First-principles data

BiSb2Se5 (P-3m1) by r²SCAN+rVV10 → calculated density 6.40 g/cm^3, decomposition energy ΔE_d (compound minus competing phases) 32 meV/atom, atomization energy per atom 2.99 eV per atom
La2VTe5 (P4/mmm, #123) by r²SCAN+rVV10 → maximum local magnetic moment 2.63 μ_B, volume magnetization μ_0M 0.00 T, magnitude of the spin polarization at the Fermi level 0.00 %, energy of the lowest non-ferromagnetic order relative to the ferromagnetic state -16 meV per magnetic atom
TaRe2Al (Fm-3m, #225) by r2SCAN → volume 15.2 Å3/atom
InNbO3 (P-1, #2) by r2SCAN (remark: the magnetic order is undecided) → maximum local magnetic moment 0.33 μ_B, volume magnetization μ_0M 0.04 T, magnitude of the spin polarization at the Fermi level 45 %, energy of the lowest non-ferromagnetic order relative to the ferromagnetic state 1 meV per magnetic atom
Co2In2Si3 (P3m1, #156) by r2SCAN → calculated energy gap 0.00 eV
ZnZrWO6 (Pbcn, #60) by r²SCANh → calculated E_g (direct) 4.70 eV, calculated density 7.02 g/cm^3
ordered SrMg1.5Zn0.5P2 (P3m1, #156) by LAK → volume 22.8 Å3/atom
Na2GaBO4 (P-1, #2) by r2SCAN → enthalpy of formation -2.18 eV per atom
CeNb2Sb4 (C2/m) by r²SCAN+rVV10 → volume 24.5 Å3/atom
V2CoRu3GeAs (Pmm2, #25) by PBEsol → enthalpy of formation -0.22 eV per atom
Mg6CrO7 (C2/m, #12) by r2SCAN → enthalpy of formation -2.79 eV per atom
(010)-oriented Be3Zn3P4 surface (Pm, #6) by r2SCAN → specific surface energy 0.66 J/m^2
CoNi3Si2 (P21/m, #11) by r2SCAN → modulus of elasticity in shear 97 GPa, modulus of elasticity 255 GPa
Zr3TaRu4B8 (Pm, #6) by r2SCAN → bulk modulus K 254 GPa
SrCaAgF5 (P21/c, #14) by r2SCAN → net magnetic moment μ 0.00 μB per atom
CuCoIn2Se5 (Pc, #7) by r²SCAN+rVV10 → calculated density 5.72 g/cm^3, decomposition energy ΔE_d (compound minus competing phases) 57 meV/atom, atomization energy per atom 3.57 eV per atom, DOS at E_F 0.37 per eV per atom
ordered Sr0.25Ca0.75CrO2 (P4/mmm, #123) by the RPA on the spins' coupling (on r²SCAN+U's orbitals) → energy of antiparallel relative to parallel spins in the random phase approximation -335 meV per magnetic atom
SrOs2O6 (P-31m, #162) by r2SCAN → net magnetic moment μ 0.00 μB per atom
NiZrSnO6 (P42nm, #102) by r²SCAN+U+rVV10 → enthalpy of formation -2.01 eV per atom
VPd5 (C2/m) by r2SCAN → calculated density 10.98 g/cm^3, decomposition energy ΔE_d (compound minus competing phases) 21 meV/atom, atomization energy per atom 4.40 eV per atom, DOS at E_F 0.84 per eV per atom
CsV2Se2 (I4/mmm, #139) by r²SCAN+rVV10 → volume 23.2 Å3/atom
Cu2ZnGeS4 (P-42m, #111) by AFQMC on cohesion (against r²SCAN) → auxiliary-field quantum Monte Carlo correction to the cohesive energy 0.00 eV per atom
Cu11O8(AsO4)2 (P-1, #2) by r²SCANh → calculated E_g (direct) 1.54 eV, calculated density 5.89 g/cm^3, decomposition energy ΔE_d (compound minus competing phases) 37 meV/atom
MnFe2Pd (P4/mmm) by r2SCAN → enthalpy of formation -0.17 eV per atom